Calculated properties

According to rev-vdW-DF2//r2SCAN+rVV10, ClF$_{3}$ at the OH-terminated 4H-SiC(0001) surface, one OH per topmost Si (non-dissociative adsorption, θ = 1.02 nm⁻²) (remark: not checked against measurements; an idealized termination) has an adsorption energy (negative if bound) of -0.48 eV. According to RPBE-D3//r2SCAN+rVV10, aniline adsorbed on bare Ge(100), with buckled dimers (p(2×2)) (non-dissociative adsorption, θ = 0.78 nm⁻²) (remark: the same calculation in r2SCAN+rVV10 missed its lab check) has an adsorption energy (negative if bound) of -0.92 eV. At the HSE06-D3//r2SCAN+rVV10 level, H$_{2}$S on bare TiO$_{2}$ anatase (101) (non-dissociative adsorption, θ = 0.86 nm⁻²) (remark: not checked against measurements) shows an adsorption energy (negative if bound) of -0.80 eV. According to rev-vdW-DF2//r2SCAN+rVV10, SiMe3(NH2) adsorbed on α-cristobalite SiO2(101) with 4.9 single silanols per nm² (non-dissociative adsorption, θ = 0.61 nm⁻²) (remark: the same calculation in r2SCAN+rVV10 missed its lab check) has an adsorption energy (negative if bound) of -0.84 eV.